Calculated properties

| crystal | space group | case | functional | result |
|---|---|---|---|---|
| TiIrGa5 | P4/mmm | 193Ir Mössbauer parameters | DFT-r2SCAN | Mössbauer quadrupole splitting of iridium 0.99 mm/s; Ir-site Vzz 6.43 ×10²¹ V/m²; η of the EFG at Ir 0.00 |
| LaIrAs2 | Cmcm | 193Ir Mössbauer parameters | DFT-r2SCAN | Mössbauer quadrupole splitting of iridium -1.90 mm/s; Ir-site Vzz -11.4 ×10²¹ V/m²; η of the EFG at Ir 0.71 |
| La2IrGe3 | P6/mmm | 193Ir Mössbauer parameters | DFT-r2SCAN | Mössbauer quadrupole splitting of iridium 4.91 mm/s; Ir-site Vzz 31.8 ×10²¹ V/m²; η of the EFG at Ir 0.00 |
| Au2Zn2Sn | I4/mmm | 197Au Mössbauer parameters | DFT-r2SCAN | Mössbauer quadrupole splitting of gold -2.56 mm/s; Au-site Vzz -24.2 ×10²¹ V/m²; η of the EFG at Au 0.00 |
| CaAuScTe3 | Cmcm | 197Au Mössbauer parameters | r2SCAN+rVV10 | Mössbauer quadrupole splitting of gold 0.93 mm/s; Au-site Vzz 8.48 ×10²¹ V/m²; η of the EFG at Au 0.47 |
| Sr2RhIrSn4 | Amm2 | 193Ir Mössbauer parameters | DFT-r2SCAN | Mössbauer quadrupole splitting of iridium -1.76 mm/s; Ir-site Vzz -11.2 ×10²¹ V/m²; η of the EFG at Ir 0.30 |
| AuTiF6 | P-1 | 197Au Mössbauer spectrum | r2SCAN+rVV10 | Mössbauer quadrupole splitting of gold -2.84 mm/s; Au-site Vzz -26.7 ×10²¹ V/m²; η of the EFG at Au 0.10 |
| TaFeNiIr | Pmmm | 193Ir Mössbauer parameters | DFT-r2SCAN | Mössbauer quadrupole splitting of iridium 0.97 mm/s; Ir-site Vzz 6.00 ×10²¹ V/m²; η of the EFG at Ir 0.56 |
| Ca6IrTe2 | P-62m | 193Ir Mössbauer spectrum | r2SCAN+rVV10 | Mössbauer quadrupole splitting of iridium 2.84 mm/s; Ir-site Vzz 18.4 ×10²¹ V/m²; η of the EFG at Ir 0.00 |
| Sr2Pt3AuGe4 | P-4m2 | 197Au Mössbauer spectrum | DFT-r2SCAN | Mössbauer quadrupole splitting of gold 0.80 mm/s; Au-site Vzz 7.58 ×10²¹ V/m²; η of the EFG at Au 0.00 |
| Y4Ru3Au | P4/mmm | 197Au Mössbauer parameters | DFT-r2SCAN | Mössbauer quadrupole splitting of gold 0.37 mm/s; Au-site Vzz 3.51 ×10²¹ V/m²; η of the EFG at Au 0.00 |
| WRh2Ir | Amm2 | 193Ir Mössbauer parameters | DFT-r2SCAN | Mössbauer quadrupole splitting of iridium 0.91 mm/s; Ir-site Vzz 5.19 ×10²¹ V/m²; η of the EFG at Ir 0.96 |
| IrBr3Cl | Cc | 193Ir Mössbauer parameters | r2SCAN+rVV10 | Mössbauer quadrupole splitting of iridium -2.17 mm/s; Ir-site Vzz -13.9 ×10²¹ V/m²; η of the EFG at Ir 0.26 |
| La2Pt2Au | P4/mbm | 197Au Mössbauer parameters | DFT-r2SCAN | Mössbauer quadrupole splitting of gold 2.34 mm/s; Au-site Vzz 22.1 ×10²¹ V/m²; η of the EFG at Au 0.00 |
| Mn2IrSi | F-43m | 193Ir Mössbauer parameters | DFT-r2SCAN | Mössbauer quadrupole splitting of iridium 0.70 mm/s; Ir-site Vzz 4.53 ×10²¹ V/m²; η of the EFG at Ir 0.00 |
| Sc3Ni2Ir | P4/mmm | 193Ir Mössbauer spectrum | DFT-r2SCAN | Mössbauer quadrupole splitting of iridium 0.90 mm/s; Ir-site Vzz 5.83 ×10²¹ V/m²; η of the EFG at Ir 0.00 |